Pb2GaHg2Pt in No. 166, aluminum incorporated on the platinum sublattice (Al_Pt), on 1 of 4 sublattice sites by r²SCAN+rVV10 (remark: doubtful: it includes the strain energy of another functional's geometry) => substitution energy 1.18 eV
InZr2C MAX phase, boron incorporated on the carbon sublattice (B_C), on 1 of 8 sublattice sites by PBEsol => substitution energy 1.21 eV